First-principles data

Si(110) with H termination away from the reaction site, reaction SiHCl3(g) → SiHCl2* + Cl* (dissociative adsorption) at two top atoms that surface each other across a trough (bare Si and bare Si), 1.25 nm² cell | r2SCAN+rVV10 | Si-Si distance at the transition state (a bond that the reaction forms): 3.36 Å | Cl-Si distance at the transition state (a bond that the reaction forms): 2.47 Å | Si-Cl distance at the transition state (a bond that the reaction breaks): 2.15 Å | lower bound on the transition state's imaginary frequency: 53 cm-1